DFT results

According to BEEF-vdW, RhMnTiGe (space group #216) has a compression modulus of 199 GPa.

According to MACE-MPA-0 (machine-learned potential), Al4In3P4Sb3 (space group #160) has a compression modulus of 61 GPa.